Relaxed structures from a DFT study of a Si vacancy near the interface of HfO2/SiO2 on Si(001)

They can include metastable forms and reference structures, such as a clean host or a free molecule. Learned potentials proposed many of the starting structures, and made any amorphous part.

A periodic cell (H8Hf66O260Si243, charge +1, net moment 1 μB), relaxed in HSE06:
577
Lattice="10.8885 10.8885 0 -10.8885 10.8885 0 1.0762 -0.3654 37.9438" pbc="T T T"
O -2.586 8.106 0.231
O -8.049 13.601 0.173
O 2.833 13.596 0.174
O -2.588 18.986 0.226
Si -1.439 9.255 0.27
Si -6.871 14.724 0.294
Si 4.007 14.72 0.3
Si -1.443 20.136 0.271
Si 1.578 1.715 0.423
Si 1.991 7.04 0.372
Si -6.805 9.375 0.435
Si 4.09 9.379 0.436
Si 1.572 12.6 0.425
Si 1.982 17.922 0.377
Si -3.703 6.963 0.502
Si -3.706 17.845 0.5
Si -1.732 3.555 0.627
Si -3.4 12.672 0.579
Si 7.486 12.665 0.583
Si -1.732 14.451 0.625
Si 0.228 8.131 1.548
Si -8.082 10.929 1.629
Si 2.807 10.928 1.629
Si 0.219 19.012 1.556
Si 3.007 5.446 1.719
Si -2.428 10.893 1.721
Si 8.459 10.882 1.723
Si 5.65 13.647 1.669
Si -5.235 13.652 1.668
Si 2.989 16.329 1.73
Si -2.6 5.37 1.805
Si -5.276 8.18 1.754
Si 5.615 8.175 1.754
Si -2.604 16.258 1.811
Si 0.082 2.744 1.861
Si 0.076 13.635 1.861
Si -1.121 6.78 2.995
Si -9.383 9.513 2.998
Si 1.507 9.52 3.001
Si 4.246 12.248 2.99
Si -6.639 12.253 2.984
Si -1.132 17.664 3.01
Si 1.539 4.144 3.068
Si -6.571 6.779 3.123
Si 4.318 6.785 3.13
Si 7.01 9.549 3.059
Si -3.879 9.564 3.052
Si 1.513 15.034 3.089
Si -1.126 1.272 3.193
Si -3.986 4.09 3.159
Si -1.132 12.172 3.199
Si -3.99 14.982 3.167
Si -2.563 2.686 4.432
Si 0.191 5.473 4.438
Si -8.007 8.161 4.378
Si -2.504 8.153 4.365
Si 2.889 8.178 4.386
Si -5.286 10.906 4.394
Si 5.605 10.89 4.397
Si -7.984 13.614 4.378
Si -2.569 13.585 4.447
Si 2.902 13.62 4.377
Si -2.515 19.027 4.388
Si -5.267 5.451 4.533
Si 5.614 5.451 4.543
Si -10.657 10.811 4.493
Si 0.235 10.827 4.492
Si 0.149 16.354 4.476
Si -6.626 9.508 5.746
Si -1.179 4.072 5.761
Si 4.22 4.069 5.807
Si -3.846 6.816 5.793
Si 1.543 6.837 5.774
Si 7.015 6.813 5.828
Si -1.176 9.49 5.785
Si 4.253 9.52 5.777
Si -9.304 12.236 5.778
Si 6.962 12.231 5.78
Si -3.936 12.252 5.792
Si 1.575 12.261 5.779
Si -1.245 14.971 5.834
Si 4.233 14.954 5.8
Si 1.538 17.708 5.78
Si -1.176 20.363 5.797
Si 0.185 2.698 7.114
Si 2.882 5.466 7.133
Si -5.245 8.165 7.124
Si -7.976 10.854 7.137
Si -2.549 10.879 7.105
Si 2.928 10.918 7.148
Si 8.342 10.862 7.113
Si 0.183 13.615 7.133
Si 5.626 13.608 7.133
Si 2.891 16.343 7.13
Si -2.508 5.435 7.155
Si 0.186 8.158 7.153
Si 5.629 8.161 7.168
Si -5.292 13.612 7.159
Si 0.166 19.008 7.163
Si -2.63 16.307 7.265
Si -3.892 4.066 8.489
Si 1.533 4.099 8.46
Si -6.603 6.783 8.482
Si -1.15 6.796 8.521
Si 4.224 6.801 8.533
Si -3.869 9.518 8.48
Si 7.002 9.528 8.506
Si 1.527 9.565 8.47
Si -6.596 12.209 8.483
Si 9.702 12.223 8.47
Si -1.216 12.262 8.464
Si 4.301 12.264 8.514
Si 1.544 14.992 8.489
Si -1.192 17.663 8.545
Si 1.541 20.374 8.489
Si -4.111 14.979 8.673
Si 2.894 2.693 9.731
Si -7.952 8.148 9.842
Si 2.913 8.244 9.828
Si 11.024 10.815 9.815
Si -5.225 10.858 9.84
Si 0.139 10.894 9.818
Si -2.58 13.619 9.848
Si 8.353 13.586 9.846
Si 2.95 13.671 9.831
Si -5.241 5.427 9.853
Si 0.215 5.438 9.865
Si 8.315 8.132 9.88
Si -2.527 8.162 9.864
Si 5.686 10.917 9.861
Si 0.192 16.317 9.882
Si 5.313 5.444 10.157
Si 1.56 1.328 11.034
Si 1.557 12.268 11.059
Si -1.179 4.07 11.176
Si -3.889 6.791 11.205
Si 1.626 6.817 11.162
Si -6.535 9.481 11.184
Si -1.171 9.521 11.237
Si 4.352 9.546 11.19
Si -3.847 12.184 11.216
Si -1.22 14.964 11.194
Si 1.577 17.688 11.214
Si 6.91 6.798 11.253
Si 9.671 9.493 11.26
Si 7.029 12.242 11.276
Si 4.325 14.978 11.27
Si 3.261 5.522 12.294
Si 0.236 2.654 12.389
Si -7.913 10.932 12.367
Si 2.971 10.986 12.391
Si 0.172 13.54 12.418
Si -2.522 5.449 12.552
Si -5.199 8.144 12.62
Si 0.253 8.158 12.559
Si -2.558 16.35 12.561
Si 2.968 16.388 12.595
Si 0.216 19.047 12.569
Si 5.709 8.239 12.651
Si -2.55 10.816 12.72
Si 8.341 10.851 12.68
Si 5.699 13.613 12.662
Si -4.955 13.334 12.891
Si 1.749 4.06 13.484
Si -9.206 9.582 13.734
Si 1.681 9.601 13.72
Si 1.53 14.924 13.695
Si -1.11 6.794 13.899
Si -6.618 12.115 13.947
Si -1.08 12.191 13.908
Si 4.285 12.204 13.924
Si 9.831 12.2 13.868
Si -1.162 17.697 13.924
Si -3.825 4.112 14.017
Si -6.618 6.886 14.043
Si 4.273 6.919 13.972
Si -3.86 15.021 14.042
Si -3.87 9.427 14.144
Si 7.028 9.515 14.172
Si 0.208 5.167 14.918
Si 2.655 2.552 15.01
Si 0.59 0.195 15.128
Si -2.064 2.969 15.133
Si 2.625 13.407 15.058
Si 0.053 16.068 15.055
Si -7.611 8.73 15.213
Si 3.284 8.765 15.19
Si 5.099 10.403 15.233
Si 0.582 11.057 15.153
Si -2.118 13.82 15.196
Si -4.999 5.742 15.304
Si 5.832 5.786 15.307
Si -5.769 10.32 15.251
O 1.563 1.449 15.505
O -0.852 4.029 15.503
Si -2.601 7.807 15.454
Si 8.245 7.848 15.458
O 1.568 12.278 15.582
O 7.067 6.756 15.728
O -1.037 14.964 15.653
O -3.786 6.737 15.751
H 0.986 5.743 16.037
H 0.836 16.696 16.14
O 3.036 3.363 16.357
O 3.039 14.228 16.391
O 0.338 10.241 16.548
O -2.692 13.066 16.515
O 8.272 13.119 16.479
O 0.369 21.18 16.545
H -5.497 10.793 16.637
H 5.341 10.828 16.641
O 5.104 5.44 16.714
O 2.511 8.651 16.66
O 5.145 16.284 16.705
O 2.496 19.526 16.676
O -1.94 8.098 16.93
O -1.981 18.985 16.942
Si 1.317 9.367 17.525
Si 1.306 20.266 17.526
O 6.504 14.421 17.841
O -4.382 14.479 17.824
Si 2.599 3.386 17.92
O -0.797 5.934 17.938
Si 2.596 14.285 17.948
Si -3.015 13.631 18.004
Si 7.906 13.62 17.975
O -0.833 16.827 17.982
O 1.095 4.003 18.07
Si 5.328 4.659 18.106
O 1.084 14.902 18.079
Si 5.346 15.517 18.106
Si -1.063 7.513 18.179
O 0.37 8.259 18.213
Si -1.093 18.412 18.19
O 0.334 19.168 18.196
O -1.64 3.519 18.461
O -8.22 12.78 18.501
O -1.649 14.389 18.469
O 3.852 4.183 18.597
Si -0.357 4.526 18.631
O 2.666 12.801 18.551
O 3.856 15.088 18.608
Si -0.373 15.411 18.647
O -8.892 10.263 18.684
O 2.001 10.275 18.67
O 7.509 12.403 18.934
O -3.454 12.446 18.98
O -4.908 5.542 19.277
O 5.948 5.568 19.287
Si -8.805 11.664 19.5
Si 2.076 11.661 19.514
O -1.844 7.743 19.605
O -1.861 18.657 19.62
O 0.58 1.277 19.869
O 0.569 12.153 19.879
O -4.227 10.106 19.965
O 6.679 10.101 19.959
O -0.167 4.775 20.2
Si 7.551 11.457 20.235
O -0.174 15.649 20.215
Si -3.362 11.463 20.251
O -1.765 11.178 20.415
O 9.143 11.164 20.439
Si -4.497 5.195 20.808
O -7.932 11.521 20.842
Si -4.506 16.094 20.809
O 2.941 11.5 20.858
Si -0.479 1.049 21.044
Si -0.501 11.936 21.045
O -3.058 4.544 21.096
O -3.067 15.436 21.079
Si -1.677 7.999 21.206
Si -1.689 18.896 21.221
Hf -4.888 8.821 21.294
Hf 6.001 8.827 21.289
O -5.613 15.072 21.439
O 5.278 15.07 21.437
O -4.509 6.676 21.486
O 6.378 6.683 21.494
O -0.518 8.963 21.585
O -3.81 12.115 21.646
O 7.079 12.122 21.618
O -0.528 19.853 21.612
O 3.254 5.789 21.665
O 3.251 16.673 21.666
Hf -1.162 4.486 21.821
Hf -1.178 15.372 21.831
O -0.835 2.435 21.879
O -6.731 8.251 21.858
O 4.158 8.256 21.873
O -0.853 13.323 21.881
O -3.025 8.573 22.013
O 7.853 8.582 22.03
O -1.563 6.593 22.059
O 1.564 7.731 22.143
O -1.577 17.482 22.062
O 1.564 18.621 22.143
O 2.851 3.178 22.169
Si 3.885 4.399 22.197
O 2.854 14.063 22.171
Si 3.888 15.284 22.197
O 0.177 0.301 22.323
O 0.138 11.184 22.33
Si 3.023 7.218 22.368
Si 3.024 18.105 22.364
O -5.465 10.278 22.578
O 5.419 10.286 22.568
Hf -7.749 11.955 22.767
Hf 3.14 11.953 22.776
O 0.394 4.828 23.147
Hf 0.7 9.257 23.119
O 0.387 15.716 23.148
Hf 0.708 20.147 23.125
Hf -3.307 6.656 23.315
O -8.283 9.988 23.268
O 2.593 9.986 23.273
Hf -3.313 17.551 23.326
Hf -4.308 11.759 23.534
Hf 6.585 11.764 23.514
O -6 12.845 23.574
O 4.896 12.85 23.568
O 1.592 1.846 23.72
O 1.581 12.732 23.71
O 3.839 4.63 23.85
O -4.414 5.036 23.825
O 3.841 15.517 23.85
O -4.419 15.926 23.825
Hf -0.444 1.568 23.942
O -2.029 4.887 23.935
Hf -0.454 12.454 23.947
O -2.035 15.778 23.941
O 3.352 7.24 24.04
O -5.004 7.634 24.032
O 5.881 7.635 24.045
O -2.482 12.9 24.002
O 8.413 12.898 23.989
O 3.355 18.131 24.036
Hf -6.442 9.221 24.129
Hf 4.445 9.223 24.123
Hf 1.846 3.856 24.181
Hf 1.843 14.742 24.177
Hf -0.465 6.057 24.727
O 0.573 7.852 24.652
O -0.248 10.636 24.732
O 10.644 10.638 24.727
Hf -0.464 16.945 24.73
O 0.577 18.74 24.655
O -2.164 7.459 24.777
O -2.161 18.35 24.782
O -4.669 10.177 24.899
O 6.221 10.184 24.885
Hf 5.041 5.944 24.992
Hf -3.392 14.522 25.018
Hf 7.503 14.52 25.012
Hf 5.045 16.834 24.989
O -7.177 11.24 25.071
O 3.711 11.245 25.059
O 0.116 3.084 25.257
O 0.116 13.973 25.257
O 1.374 5.509 25.456
O -4.315 12.59 25.528
O 6.58 12.591 25.517
O 1.375 16.395 25.453
Hf -6.354 13.097 25.711
Hf 4.54 13.101 25.704
O 2.713 3.03 25.895
O 2.715 13.914 25.887
O -5.307 14.92 25.929
O 5.587 14.92 25.927
Hf 2.155 7.341 26.009
O -7.179 8.795 26.025
O 3.708 8.8 26.02
Hf 2.157 18.226 26.01
O -4.194 6.293 26.33
O 6.697 6.29 26.33
O 3.752 6.051 26.508
O -2.279 9.785 26.519
O 8.612 9.786 26.516
O 3.754 16.936 26.505
O -1.104 6.017 26.602
O -1.103 16.904 26.605
Hf 6.831 10.665 26.748
Hf -2.588 7.599 26.78
Hf 8.301 7.6 26.784
Hf -0.361 10.45 26.787
Hf 10.53 10.45 26.786
Hf -4.061 10.662 26.761
O 1.459 0.793 26.859
O -2.905 3.774 26.91
O 1.28 9.141 26.87
Hf -7.869 10.489 26.915
Hf 3.02 10.493 26.909
O 1.457 11.682 26.856
O -2.907 14.663 26.914
O 1.281 20.029 26.871
O -0.96 1.476 27.045
O -0.961 12.365 27.045
Hf 0.933 2.73 27.162
Hf 0.934 13.619 27.159
O 4.693 11.807 27.342
O -6.198 11.807 27.351
O -4.381 8.843 27.568
O 6.506 8.848 27.562
Hf -4.381 4.936 27.895
Hf -4.381 15.827 27.9
O -0.915 7.949 28.02
O -0.915 18.837 28.022
O 1.939 6.92 28.064
O 1.94 17.807 28.064
O -0.507 3.932 28.203
O -3.631 12.047 28.186
O 7.257 12.047 28.178
O -0.505 14.821 28.204
O 2.237 3.803 28.322
O 2.239 14.689 28.318
Hf -2.019 13.405 28.383
Hf 8.869 13.404 28.381
Hf 3.374 5.487 28.493
O -2.865 6.19 28.544
O -5.983 14.588 28.468
O 4.906 14.586 28.464
Hf 3.376 16.373 28.491
O -2.865 17.08 28.547
Hf -0.934 5.876 28.745
Hf -0.933 16.764 28.747
O -5.675 6.415 28.846
O 5.213 6.418 28.845
O -8.118 9.732 28.877
O 2.772 9.735 28.87
O -0.268 10.345 28.867
O 10.621 10.344 28.865
Hf 0.83 8.528 28.974
Hf 0.83 19.415 28.976
Hf -5.298 12.787 29.205
Hf 5.591 12.785 29.203
O 0.916 1.885 29.361
Hf -5.124 8.351 29.395
Hf 5.763 8.357 29.391
O 0.916 12.774 29.361
O -3.596 14.371 29.413
O 7.292 14.369 29.411
O -5.489 10.503 29.652
O 5.398 10.507 29.651
O -7.164 12.415 29.902
O 3.724 12.415 29.898
O 0.173 6.954 30.112
O 0.175 17.84 30.113
Hf 2.349 2.988 30.205
Hf 2.35 13.877 30.203
O -1.627 12.772 30.27
O 9.26 12.771 30.268
O 2.89 5.123 30.376
O -3.517 8.227 30.383
O 7.37 8.233 30.38
O 2.889 16.01 30.375
Hf -7.283 10.385 30.527
Hf 3.601 10.386 30.524
Hf -0.002 11.389 30.582
Hf 10.886 11.388 30.582
O -1.351 4.656 30.769
O -1.351 15.545 30.768
O -6.474 8.502 30.905
O 4.412 8.504 30.9
O 0.903 9.373 30.882
O 0.897 20.261 30.883
O 5.85 13.392 31.25
O -5.038 13.392 31.25
Hf -2.965 14.141 31.402
Hf 7.922 14.142 31.4
O 1.936 0.861 31.606
O 1.938 11.751 31.606
O 1.062 3.702 31.67
O 1.063 14.59 31.669
Si -3.177 8.42 31.947
Si 7.71 8.422 31.945
Si -0.307 4.507 31.981
Si -0.307 15.395 31.98
O 3.509 3.404 32.062
O -3.82 4.93 32.1
Hf 0.27 7.878 32.139
O 3.51 14.293 32.061
O -3.82 15.819 32.099
Hf 0.268 18.765 32.141
O -1.717 7.859 32.199
O -1.719 18.747 32.197
O 2.399 7.229 32.261
O -3.424 9.964 32.329
O 7.464 9.965 32.329
O -1.01 10.995 32.278
O 9.877 10.996 32.279
O 2.398 18.117 32.263
Hf 2.517 5.203 32.458
Si -6.066 13.496 32.515
Si 4.823 13.497 32.517
Hf 2.516 16.091 32.458
O 0.353 5.828 32.617
O -3.07 12.609 32.64
O 7.819 12.611 32.64
O 0.353 16.715 32.618
O -7.685 9.853 32.704
O 3.205 9.854 32.702
O -4.377 7.6 32.768
O 6.509 7.601 32.764
Si -2.476 11.147 32.93
Si 8.411 11.149 32.93
O -6.651 12.02 32.883
O 4.239 12.021 32.885
O 4.73 5.968 32.952
Hf -6.834 7.969 32.965
Hf 4.056 7.97 32.962
Si -8.158 11.373 32.995
Si 2.732 11.374 32.995
O 4.731 16.857 32.953
O -1.105 3.603 33.1
Si -4.51 5.952 33.104
Si 6.377 5.953 33.102
O -1.106 14.489 33.098
O 0.288 8.715 33.941
O -5.471 14.198 33.861
O 5.415 14.199 33.864
O 0.285 19.602 33.942
O 1.909 0.789 34.315
O 1.909 11.676 34.315
O 2.437 5.221 34.42
O 2.438 16.106 34.42
O -3.708 5.847 34.521
O -3.71 16.737 34.52
O -2.624 10.964 34.554
O 8.263 10.966 34.554
Si -0.904 3.441 34.755
O 3.417 7.634 34.822
Si -0.905 14.328 34.754
O 3.415 18.52 34.825
O 0.617 2.886 35.112
O 0.616 13.772 35.112
O -1.268 4.907 35.317
O -1.634 7.457 35.265
O -2.095 13.394 35.277
O 8.795 13.395 35.279
O -1.269 15.795 35.313
O -1.636 18.344 35.267
O 3.478 2.521 35.354
Si 2.444 6.47 35.438
Si -0.141 8.135 35.371
O 3.477 13.407 35.357
Si -5.787 13.672 35.384
Si 5.099 13.673 35.388
Si 2.442 17.355 35.44
Si -0.143 19.02 35.372
Si 1.947 1.946 35.458
Si -2.415 6.059 35.49
O -4.691 12.457 35.522
O 6.198 12.461 35.527
Si 1.945 12.832 35.459
Si -2.417 16.945 35.489
Si -3.08 12.133 35.566
Si 7.81 12.134 35.568
O 0.94 6.994 35.739
O 0.937 17.878 35.737
O -0.102 9.208 36.624
O -5.467 14.665 36.641
O 5.414 14.665 36.648
O -0.1 20.092 36.626
O 1.859 1.243 36.916
O 2.864 5.899 36.905
O 1.853 12.129 36.918
O 2.859 16.784 36.908
O -3.044 5.999 36.987
O -3.046 16.879 36.986
O -2.756 11.676 37.073
O 8.136 11.674 37.073
H -0.175 3.612 37.242
H -5.085 9.581 37.167
H 5.816 9.589 37.174
H -0.175 14.517 37.242
O -6.819 7.882 37.92
O 4.08 7.886 37.911
